gas-phase dissociative electron attachment e⁻ + SnCl2(OiPr) → SnCl2 + OiPr⁻
functional: ωB97M-V//ωB97X-D3(BJ)
remark: not checked against measurements
thermochemical threshold energy at 0 K: -0.34 eV

gaseous RuF(CO), name: carbonylfluororuthenium
functional: ωB97M-V//ωB97X-D3(BJ)
ground-state spin multiplicity: 4

La–O bond in gas-phase LaO
functional: ωB97M-V//ωB97X-D3(BJ)
remark: not checked against measurements; includes a large, rough spin-orbit shift; an atom's spin-orbit lowering may be too small
bond dissociation energy at 0 K: 7.72 eV

wet-etch step in which aqueous HF cleaves the Si-Si bond of the Si(GeH3)(SiH3)(OH)-SiH3 cluster representing SiGe, 3 added explicit waters, c(etchant) = 1 mol/L, along the associative path
functional: LC-ωPBE-D3(BJ)/SMD//B3LYP-D4
remark: this method missed its lab check
Gibbs energy of the reactant complex relative to the separated reactants (25 °C): 19.0 kJ/mol
Gibbs energy of the first transition state relative to the separated reactants (Si-F forms and 2 H transfers, 25 °C): 60.6 kJ/mol
Gibbs energy of the intermediate relative to the separated reactants (adduct, 25 °C): 58.1 kJ/mol
Gibbs energy of the second transition state relative to the separated reactants (Si-Si breaks and 2 H transfers, 25 °C): 107.8 kJ/mol
Gibbs energy of the product complex relative to the separated reactants (25 °C): -72.9 kJ/mol

gas-phase reaction Ru(C2H5)Cp(CO)2 + cyclo[NHSiH2NHSiH2] → Ru(NHSiH2NHSiH2CH2CH3)Cp(CO)2, second reactant: a molecular model of a silazane ring of two Si; surface modeled: silicon nitride
functional: transition-state theory with Eckart tunneling on PW6B95-D3(BJ)//ωB97X-D3(BJ)
remark: not checked against measurements; a structure keeps a stray imaginary mode
log10 of the rate constant in cm³ molecule⁻¹ s⁻¹ (100 °C, high-pressure limit): -44.5
log10 of the rate constant in cm³ molecule⁻¹ s⁻¹ (200 °C, high-pressure limit): -38.4
log10 of the rate constant in cm³ molecule⁻¹ s⁻¹ (300 °C, high-pressure limit): -34.5
log10 of the rate constant in cm³ molecule⁻¹ s⁻¹ (400 °C, high-pressure limit): -31.7

cubic Si in No. 227, Ta_i at the 30° Shockley partial, Burgers vector 1/6⟨112⟩, line along ⟨110⟩, glide plane (111), core structure: glide set, with its core atoms paired along the line, one defect per 15.4 Å of line
functional: r2SCAN meta-GGA
distance from Ta to its nearest atom (in the bulk, charge 0): 2.45 Å
Löwdin charge of Ta (in the bulk, charge 0): 0.03 e
Hirshfeld moment of Ta (in the bulk, charge 0): 0.33 μB
relaxation volume (in the bulk, charge 0): 6.5 Å³

CsCl-type RhAl(110) / about 10 Å of melt-quenched TiN / CsCl-type RhAl(110) junction, 3-sample average of small cells, stacking order bottom to top, parallel close-packed rows
functional: r2SCAN meta-GGA
remark: this method missed its lab check; a learned potential made the glass
rigid work of separation (at the weakest rigid cut): 2.73 J/m²
relaxed work of separation (at the weakest rigid cut): 2.07 J/m²

monoclinic HfO2, interstitial copper (Cu(i)), charge 0, spin 1/2, about C1 symmetry, nucleus: Cu with 4 O at 1.95 to 2.37 Å and 4 Hf at 2.57 to 2.74 Å, part of the defect and with the most spin
functional: PBEsol on HSE06 geometries
remark: transition-metal guests' couplings missed their lab check; this charge is never the stable one
isotropic ⁶³Cu hyperfine coupling a: 1924 MHz
axial ⁶³Cu hyperfine coupling b (A∥ = a + 2b): 35.5 MHz